hexagonal boron nitride, complex formed by the boron vacancy and a substitutional carbon impurity at the nitrogen site, at the measured lattice, charge -1, spin 1/2, about C1 symmetry, nucleus: B with 3 N at 1.46 to 1.59 Å, 3.06 Å from the atom with the most spin by HSE06 (remark: a lower, rearranged state exists; in a test radical the isotropic part was over 25% off the all-electron value) => principal ¹¹B hyperfine value (smallest in size) 0.16 MHz, principal ¹¹B hyperfine value (middle in size) -1.51 MHz, principal ¹¹B hyperfine value (largest in size) -3.24 MHz, core-polarization part of the isotropic ¹¹B hyperfine coupling -1.37 MHz